| formula | symmetry | system | theory | result |
|---|---|---|---|---|
| YSi | Cmcm | off-center Si on Y's site | r²SCAN | relaxation volume (192-site supercell) -1.7 Å³; distance from the defect atom to the nearest Si atom 2.50 Å; displacement of the Si defect atom from the center of its site 0.87 Å; Bader charge of the Si defect atom -0.39 e |
| tungsten | Im-3m, #229 | under uniaxial tension along [221], all other stress components relaxed | RPBE | true tensile stress (at 15% tensile strain) 31.7 GPa; true tensile stress (at 17.5% tensile strain) 34.6 GPa; true tensile stress (at 20% tensile strain) 36.7 GPa; true tensile stress (at 22.5% tensile strain) 38.3 GPa; true tensile stress (at 25% tensile strain) 39.3 GPa; true tensile stress (at 26.4% tensile strain) 39.4 GPa |